First-principles data

formula  symmetry  system  functional  remark  result
monoclinic Mg3Cu8In  Cm, monoclinic  point defect Mn_Cu (site 1 of 4), 1 in 24  DFT (PBEsol)  -  density of states within about 0.4 eV of the Fermi energy 0.412 states/eV per atom; spin polarization ratio near the Fermi energy -2.98 %; maximum site-projected spin moment 3.295 Bohr magnetons
tetragonal Sr2Pt3AgSn4  P-4m2, tetragonal  -  r²SCAN+rVV10  -  density of states within about 0.4 eV of the Fermi energy 0.425 states/eV per atom
Ba2AuCuAs2  P-6m2  Cd substituting for Cu, 1 in 4  r2SCAN meta-GGA  -  density of states within about 0.4 eV of the Fermi energy 0.303 states/eV per atom
tetragonal Al (aluminium)  I4/mmm, tetragonal  point defect Ru_Al, 1.56% Ru  HSE06 hybrid DFT  -  density of states within about 0.4 eV of the Fermi energy 0.328 states/eV per atom
PdAl2  Fm-3m  Ti substituting for Al, 1 in 32  r2SCAN meta-GGA  doubtful  density of states within about 0.4 eV of the Fermi energy 0.372 states/eV per atom
monoclinic Ni4Au2Si7  C2/m, monoclinic  -  r2SCAN meta-GGA  -  density of states within about 0.4 eV of the Fermi energy 0.175 states/eV per atom
tetragonal Sc4TiAs5  I4/m, tetragonal  -  r2SCAN meta-GGA  -  density of states within about 0.4 eV of the Fermi energy 0.342 states/eV per atom
SrScPt2In  I-4m2  neutral C interstitial, 25-atom cell  r²SCAN+SOC  -  density of states within about 0.4 eV of the Fermi energy 0.509 states/eV per atom
CrMoPt6  P-6m2  -  r2SCAN meta-GGA  doubtful: two programs disagree under PBEsol  density of states within about 0.4 eV of the Fermi energy 1.030 states/eV per atom; maximum site-projected spin moment 3.357 Bohr magnetons; excess enthalpy over a mechanical mixture of P63/mmc MoPt3 and P63/mmc CrPt3 -20.09 meV per atom
SrRh2B2  Fddd  C substituting for B, 1 in 12  DFT (PBEsol)  -  density of states within about 0.4 eV of the Fermi energy 0.259 states/eV per atom
cubic Ti6Co7Al16  Fm-3m, cubic  point defect Vac_Co (q = 0) (site 1 of 2), 29-atom cell  BLYP  -  density of states within about 0.4 eV of the Fermi energy 0.699 states/eV per atom
tetragonal Sc2NbPt9  P4/mmm, tetragonal  point defect Lu_Sc, 1 in 4  r2SCAN meta-GGA  -  density of states within about 0.4 eV of the Fermi energy 0.384 states/eV per atom
tetragonal Ba3Ta2O7  I4/mmm, tetragonal  point defect Y_Ta, 1 in 4  r2SCAN meta-GGA  -  density of states within about 0.4 eV of the Fermi energy 0.250 states/eV per atom
rhombohedral SrIrZn2  R3m, rhombohedral  -  r²SCAN+SOC  doubtful  density of states within about 0.4 eV of the Fermi energy 0.461 states/eV per atom
trigonal Sc3FeIn3Ge2  P31m, trigonal  point defect In_Sc (q = 0), 27-atom cell  vdW-DF2  -  density of states within about 0.4 eV of the Fermi energy 0.491 states/eV per atom
cubic PtPdNi4  F-43m, cubic  point defect H_i (q = 0), 24-atom cell  OFR2  -  density of states within about 0.4 eV of the Fermi energy 1.547 states/eV per atom; spin polarization ratio near the Fermi energy -52.17 %; net spin magnetization integrated over the cell 11.4 Bohr magnetons; maximum site-projected spin moment 0.668 Bohr magnetons
monoclinic Ca6Al2O  C2/m, monoclinic  point defect O_i (q = 0), 36-atom cell  BEEF-vdW  -  density of states within about 0.4 eV of the Fermi energy 0.665 states/eV per atom
Au13Ag3  Amm2  Cu substituting for Ag (next to 2 Ag and 10 Au), 1 in 6  r2SCAN meta-GGA  doubtful  density of states within about 0.4 eV of the Fermi energy 0.255 states/eV per atom
Ta2W2S3Se5  P3m1  neutral W vacancy (site 2 of 2), 48-atom cell  r²SCAN+rVV10  -  density of states within about 0.4 eV of the Fermi energy 0.470 states/eV per atom
rhombohedral Nb2VWC3  R3m, rhombohedral  point defect W_V (q = 0), 28-atom cell  DFT (PBEsol)  -  density of states within about 0.4 eV of the Fermi energy 0.391 states/eV per atom
monoclinic PdPtNi2Ge2  P21/m, monoclinic  -  r2SCAN meta-GGA  -  density of states within about 0.4 eV of the Fermi energy 0.231 states/eV per atom
orthorhombic TiMo3Te8  Pmm2, orthorhombic  point defect Sb_Te (site 3 of 4), 1 in 16  r2SCAN meta-GGA  -  density of states within about 0.4 eV of the Fermi energy 0.443 states/eV per atom
tetragonal TaNb14Sn  P4/mmm, tetragonal  point defect Vac_Nb (q = 0) (site 2 of 5), 32-atom cell  r²SCAN+SOC  -  density of states within about 0.4 eV of the Fermi energy 1.029 states/eV per atom
CoSn2  I4/mcm  Fe substituting for Co, 1 in 8  r2SCAN meta-GGA  -  density of states within about 0.4 eV of the Fermi energy 0.553 states/eV per atom